## In₃₁AsO₄₈ [R3]
r2SCANh results
bandgap calculated with spin–orbit coupling (SOC): 1.40 eV
calculated density: 7.23 g/cm³
E_hull (compound itself excluded from the hull): 41 meV per atom

## Mo₅Y₃₆SeO₇₂ [P-1]
DFT-HSE06 results
bandgap calculated with spin–orbit coupling (SOC): 3.62 eV

## Mo₆BiGd₃O₂₄ [P1]
DFT-HSE06 results
bandgap calculated with spin–orbit coupling (SOC): 4.00 eV

## Cu₁₆SrBa₁₅O₂₄ [Cm]
r2SCANh results
bandgap calculated with spin–orbit coupling (SOC): 3.10 eV
calculated density: 5.04 g/cm³
E_hull (compound itself excluded from the hull): 29 meV per atom

## RbAg7Ta4Nb4O24 [I4mm]
DFT-HSE06 results
bandgap calculated with spin–orbit coupling (SOC): 2.86 eV
calculated density: 7.67 g/cm³
E_hull (compound itself excluded from the hull): 48 meV per atom

## Al₈SbP₇ [F-43m]
DFT-HSE06 results
bandgap calculated with spin–orbit coupling (SOC): 1.35 eV

## Gd7YNb8O32 [C2]
DFT-HSE06 results
bandgap calculated with spin–orbit coupling (SOC): 5.24 eV

## In12Sb3PO28 [C2/m]
DFT-HSE06 results
bandgap calculated with spin–orbit coupling (SOC): 2.22 eV
calculated density: 7.14 g/cm³
E_hull (compound itself excluded from the hull): 94 meV per atom

## Al₃₁BiN₃₂ [P-43m]
DFT-HSE06 results
bandgap calculated with spin–orbit coupling (SOC): 1.41 eV

## ScAl31C16Se8S8 [P1]
r2SCANh results
bandgap calculated with spin–orbit coupling (SOC): 2.35 eV
calculated density: 3.20 g/cm³
E_hull (compound itself excluded from the hull): 38 meV per atom

## Nb₁₂Bi₃BO₃₆ [Cm]
r2SCANh results
bandgap calculated with spin–orbit coupling (SOC): 3.60 eV
calculated density: 5.70 g/cm³
E_hull (compound itself excluded from the hull): 80 meV per atom

## Zn₈Ge₈WTe₇O₄₈ [P312]
r2SCANh results
bandgap calculated with spin–orbit coupling (SOC): 3.96 eV
calculated density: 6.37 g/cm³
E_hull (compound itself excluded from the hull): 25 meV per atom

## SnZr₇O₈Se₈ [R3]
r2SCANh results
bandgap calculated with spin–orbit coupling (SOC): 1.59 eV
calculated density: 6.26 g/cm³
E_hull (compound itself excluded from the hull): 124 meV per atom

## SnBi₈Si₇O₂₈ [Cm]
r2SCANh results
bandgap calculated with spin–orbit coupling (SOC): 2.80 eV
calculated density: 6.53 g/cm³
E_hull (compound itself excluded from the hull): 93 meV per atom

## Al₈AuAg₇O₁₆ [P-6m2]
DFT-HSE06 results
bandgap calculated with spin–orbit coupling (SOC): 2.36 eV
calculated density: 6.69 g/cm³
E_hull (compound itself excluded from the hull): -1 meV per atom

## Al₇In₂₄BN₃₂ [P1]
r2SCANh results
bandgap calculated with spin–orbit coupling (SOC): 1.23 eV
calculated density: 6.32 g/cm³
E_hull (compound itself excluded from the hull): 107 meV per atom